Calculated properties

LAK with a full core hole on r2SCAN geometries gives an O atom (neighbours Ga at 1.81 Å (which has 4 O), Zn at 1.87 Å (3 O), Zn at 1.93 Å (4 O); 3.08 Å from the defect) at an O vacancy (charge +2; the missing O was bonded to 3 Ga; nearest metals Ga at 1.8 Å, Ga at 2.2 Å, Ga at 2.5 Å, Zn at 2.9 Å and Zn at 3.8 Å) in amorphous Ga-Zn oxide (Ga:Zn = 1:1) (remark: such values missed their lab check; a learned potential made the glass; includes a lasting rearrangement of the glass) an E_onset(with defect) − E_onset(without defect) for the same atom's O K-edge absorption of -0.10 eV and a ΔE_centroid (O K-edge XAS, relative to the same atom without the defect) of 0.10 eV.

LAK with a full core hole on r2SCAN geometries predicts that an O atom (neighbours Ga at 1.80 Å (which has 3 O), Ga at 1.86 Å (4 O), Zn at 1.99 Å (4 O); 2.76 Å from the defect) at an O vacancy (charge +2; the missing O was bonded to 2 Ga and 1 Zn; nearest metals Ga at 2.1 Å, Zn at 2.6 Å, Zn at 3.0 Å, Ga at 3.3 Å and Zn at 3.4 Å) in amorphous Ga-Zn oxide (Ga:Zn = 1:5) (remark: such values missed their lab check; a learned potential made the glass) has an E_onset(with defect) − E_onset(without defect) for the same atom's O K-edge absorption of -0.56 eV and a ΔE_centroid (O K-edge XAS, relative to the same atom without the defect) of -0.07 eV.

r2SCAN with half a core hole predicts that an O atom (of a hydroxyl; neighbours Ga at 1.87 Å (which has 5 O), Ga at 1.98 Å (5 O); H at 0.964 Å; 0.96 Å from the defect) at interstitial H (charge +1; as a hydroxyl; nearest metals Ga at 2.5 Å, Ga at 2.5 Å, Ga at 2.8 Å, Ga at 2.8 Å and In at 3.0 Å) in amorphous indium gallium zinc oxide with an atomic ratio of In:Ga:Zn = 1:4:1 (remark: such values missed their lab check; a learned potential made the glass) has an E_onset(with defect) − E_onset(without defect) for the same atom's O K-edge absorption of 2.60 eV and a ΔE_centroid (O K-edge XAS, relative to the same atom without the defect) of 1.23 eV.

r2SCAN with a full core hole gives an O atom (of a hydroxyl; neighbours Ga at 1.89 Å (which has 4 O), Ga at 1.90 Å (4 O); H at 1.018 Å; 1.02 Å from the defect) at interstitial H (charge +1; as a hydroxyl; nearest metals Ga at 2.3 Å, Ga at 2.5 Å, Ga at 2.6 Å, Ga at 3.0 Å and Ga at 3.2 Å) in In-Ga-O in the amorphous phase (In:Ga at. ratio 1:5) (remark: such values missed their lab check; a learned potential made the glass) an E_onset(with defect) − E_onset(without defect) for the same atom's O K-edge absorption of 2.52 eV and a ΔE_centroid (O K-edge XAS, relative to the same atom without the defect) of 1.45 eV.

LAK with a full core hole on r2SCAN geometries predicts that an O atom (neighbours Ga at 1.83 Å (which has 4 O), Zn at 1.90 Å (3 O), In at 2.10 Å (5 O); 2.88 Å from the defect) at an O vacancy (charge +2; the missing O was bonded to 2 Ga and 1 Zn; nearest metals Ga at 2.5 Å, Ga at 2.9 Å, Zn at 3.0 Å, Ga at 3.6 Å and In at 3.8 Å) in amorphous InGaZnO4 of low density (4.75 g/cm³) (remark: such values missed their lab check; a learned potential made the glass) has an E_onset(with defect) − E_onset(without defect) for the same atom's O K-edge absorption of 0.46 eV and a ΔE_centroid (O K-edge XAS, relative to the same atom without the defect) of -0.04 eV.

r2SCAN with a full core hole gives an O atom (of a hydroxyl; neighbours Zn at 2.05 Å (which has 4 O), Zn at 2.10 Å (5 O), In at 2.30 Å (6 O); H at 0.969 Å; 0.97 Å from the defect) at interstitial H (charge +1; as a hydroxyl; nearest metals Zn at 2.4 Å, Zn at 2.5 Å, Zn at 2.6 Å, Zn at 2.7 Å and In at 2.7 Å) in amorphous In-Zn oxide (In:Zn = 1:2) (remark: such values missed their lab check; a learned potential made the glass) an E_onset(with defect) − E_onset(without defect) for the same atom's O K-edge absorption of 1.84 eV and a ΔE_centroid (O K-edge XAS, relative to the same atom without the defect) of 0.91 eV.

LAK with a full core hole on r2SCAN geometries gives an O atom (neighbours Zn at 1.93 Å (which has 5 O), Ga at 1.94 Å (3 O), Zn at 2.10 Å (4 O), Zn at 2.10 Å (4 O); 3.27 Å from the defect) at an O vacancy (charge 0; the missing O was bonded to 2 Ga and 2 Zn; nearest metals Zn at 1.5 Å, Ga at 1.5 Å, Zn at 2.3 Å, Ga at 2.3 Å and Ga at 3.5 Å) in amorphous indium gallium zinc oxide with an atomic ratio of In:Ga:Zn = 1:3:2 (remark: such values missed their lab check; a learned potential made the glass) an E_onset(with defect) − E_onset(without defect) for the same atom's O K-edge absorption of -0.36 eV and a ΔE_centroid (O K-edge XAS, relative to the same atom without the defect) of 0.10 eV.

r2SCAN with half a core hole gives an O atom (of a hydroxyl; neighbours Zn at 1.97 Å (which has 4 O), Zn at 2.07 Å (4 O), Zn at 2.08 Å (4 O); H at 0.973 Å; 0.97 Å from the defect) at interstitial H (charge +1; as a hydroxyl; nearest metals Zn at 2.5 Å, Zn at 2.5 Å, Zn at 2.5 Å, Zn at 2.8 Å and Zn at 2.8 Å) in Ga-Zn-O in the amorphous phase (Ga:Zn at. ratio 1:2) (remark: such values missed their lab check; a learned potential made the glass) an E_onset(with defect) − E_onset(without defect) for the same atom's O K-edge absorption of 2.59 eV and a ΔE_centroid (O K-edge XAS, relative to the same atom without the defect) of 1.24 eV.

r2SCAN with half a core hole predicts that an O atom (of a hydroxyl; neighbours Ga at 1.84 Å (which has 4 O), Zn at 2.00 Å (4 O); H at 0.973 Å; 0.97 Å from the defect) at interstitial H (charge +1; as a hydroxyl; nearest metals Ga at 2.5 Å, Zn at 2.6 Å, Ga at 3.2 Å, Zn at 3.3 Å and Ga at 3.3 Å) in Ga-Zn-O in the amorphous phase (Ga:Zn at. ratio 2:1) (remark: such values missed their lab check; a learned potential made the glass; includes a lasting rearrangement of the glass) has an E_onset(with defect) − E_onset(without defect) for the same atom's O K-edge absorption of 1.33 eV and a ΔE_centroid (O K-edge XAS, relative to the same atom without the defect) of 1.21 eV.

LAK with a full core hole on r2SCAN geometries gives an O atom (neighbours Zn at 1.93 Å (which has 4 O), Zn at 2.11 Å (4 O), In at 2.18 Å (5 O), In at 2.33 Å (5 O); 2.49 Å from the defect) at an O vacancy (charge +2; the missing O was bonded to 1 In and 3 Zn; nearest metals Zn at 2.2 Å, In at 2.3 Å, Zn at 2.5 Å, Zn at 2.5 Å and Zn at 3.4 Å) in amorphous indium gallium zinc oxide with an atomic ratio of In:Ga:Zn = 3:1:2 (remark: such values missed their lab check; a learned potential made the glass) an E_onset(with defect) − E_onset(without defect) for the same atom's O K-edge absorption of 0.24 eV and a ΔE_centroid (O K-edge XAS, relative to the same atom without the defect) of 0.04 eV.

r2SCAN with a full core hole predicts that an O atom (neighbours Ga at 2.01 Å (which has 4 O), In at 2.17 Å (5 O), In at 2.19 Å (6 O), In at 2.22 Å (5 O); 1.63 Å from the defect) at an O vacancy (charge +2; the missing O was bonded to 4 In; nearest metals In at 2.1 Å, In at 2.2 Å, In at 2.2 Å, In at 2.2 Å and Ga at 3.4 Å) in In-Ga-O in the amorphous phase (In:Ga at. ratio 1:1) (remark: such values missed their lab check; a learned potential made the glass) has an E_onset(with defect) − E_onset(without defect) for the same atom's O K-edge absorption of 0.15 eV and a ΔE_centroid (O K-edge XAS, relative to the same atom without the defect) of -0.24 eV.

LAK with a full core hole on r2SCAN geometries predicts that an O atom (of a hydroxyl; neighbours In at 2.15 Å (which has 6 O), In at 2.25 Å (6 O), In at 2.27 Å (6 O); H at 0.992 Å; 0.99 Å from the defect) at interstitial H (charge +1; as a hydroxyl; nearest metals In at 2.6 Å, In at 2.6 Å, In at 2.6 Å, In at 2.7 Å and In at 2.8 Å) in amorphous-phase In₂O₃ (remark: such values missed their lab check; a learned potential made the glass) has an E_onset(with defect) − E_onset(without defect) for the same atom's O K-edge absorption of 2.30 eV and a ΔE_centroid (O K-edge XAS, relative to the same atom without the defect) of 1.25 eV.

r2SCAN with a full core hole predicts that an O atom (neighbours Ga at 1.92 Å (which has 4 O), Ga at 1.99 Å (4 O), In at 2.10 Å (5 O), Zn at 2.32 Å (4 O); 3.8 Å from the defect) at an O vacancy (charge +2; the missing O was bonded to 2 Ga and 1 Zn; nearest metals Zn at 1.9 Å, Ga at 2.2 Å, Zn at 2.5 Å, Zn at 2.6 Å and Ga at 2.9 Å) in amorphous In-Ga-Zn oxide (In:Ga:Zn = 1:1:2) (remark: such values missed their lab check; a learned potential made the glass; includes a lasting rearrangement of the glass) has an E_onset(with defect) − E_onset(without defect) for the same atom's O K-edge absorption of 0.44 eV and a ΔE_centroid (O K-edge XAS, relative to the same atom without the defect) of -0.65 eV.

LAK with a full core hole on r2SCAN geometries gives an O atom (neighbours Ga at 1.86 Å (which has 4 O), Ga at 2.08 Å (4 O), In at 2.13 Å (5 O), In at 2.47 Å (6 O); 2.46 Å from the defect) at an O vacancy (charge 0; the missing O was bonded to 1 In and 2 Ga; nearest metals In at 1.8 Å, Ga at 1.8 Å, Ga at 2.7 Å, Ga at 3.0 Å and In at 3.6 Å) in amorphous In-Ga oxide (In:Ga = 2:1) (remark: such values missed their lab check; a learned potential made the glass; the structure isn't a minimum in HSE06; it may ionize in a larger cell) an E_onset(with defect) − E_onset(without defect) for the same atom's O K-edge absorption of -0.43 eV and a ΔE_centroid (O K-edge XAS, relative to the same atom without the defect) of -0.26 eV.

r2SCAN with a full core hole gives an O atom (of a hydroxyl; neighbours Zn at 1.93 Å (which has 5 O), In at 2.10 Å (6 O); H at 0.973 Å; 0.97 Å from the defect) at interstitial H (charge +1; as a hydroxyl; nearest metals Zn at 2.6 Å, Ga at 2.8 Å, In at 2.8 Å, In at 2.8 Å and Ga at 2.9 Å) in amorphous In-Ga-Zn oxide (In:Ga:Zn = 2:1:3) (remark: such values missed their lab check; a learned potential made the glass; includes a lasting rearrangement of the glass) an E_onset(with defect) − E_onset(without defect) for the same atom's O K-edge absorption of 1.03 eV and a ΔE_centroid (O K-edge XAS, relative to the same atom without the defect) of 0.91 eV.

r2SCAN with a full core hole predicts that an O atom (neighbours Zn at 1.96 Å (which has 4 O), Zn at 2.01 Å (4 O), Zn at 2.04 Å (4 O), In at 2.17 Å (3 O); 2.91 Å from the defect) at an O vacancy (charge 0; the missing O was bonded to 2 In and 2 Zn; nearest metals In at 1.7 Å, Zn at 1.9 Å, Zn at 2.1 Å, In at 2.9 Å and Zn at 3.2 Å) in In-Zn-O in the amorphous phase (In:Zn at. ratio 1:5) (remark: such values missed their lab check; a learned potential made the glass; it may ionize in a larger cell) has an E_onset(with defect) − E_onset(without defect) for the same atom's O K-edge absorption of -0.17 eV and a ΔE_centroid (O K-edge XAS, relative to the same atom without the defect) of 0.13 eV.